Simulation summary

VSiC2 [P63mc] | PET-OMAD-S (machine-learned potential) | volume: 11 Å³ per atom
Cd2SnGeO6 [R3], pressurized to 4 GPa | PBE | change in volume: -2.512 %
HfZrSn2S8 [P3m1] | LDA | hole mass (harmonic mean over directions): 0.754 m_e
CdZnTe2 [P3m1] | PBE | lowest optical phonon at the zone centre (negative if imaginary): 34.18 cm⁻¹